Calculated properties

With DFT-PBEsol, we obtain for a (11-20)-oriented ordered Sc0.5Ga0.5N surface (P3m1, #156) (film thickness 10.2 Å) an ionization energy of 4.21 eV.
With PBE+D3(BJ), we obtain for a two-dimensional crystal of InGaSSe (R3m, #160) (3 monolayers) (remark: doubtful) an ionization energy of 5.72 eV.
Calculations on a (110)-oriented silicon(IV) selenide surface (I-42d, #122) (film thickness 10.0 Å) with PBE0@PBE yield an ionization energy of 7.24 eV.
Calculations on a two-dimensional crystal of ZrSSe (P3m1, #156) (number of layers: 1) with HSE06@PBE (remark: doubtful) yield an ionization energy of 6.20 eV.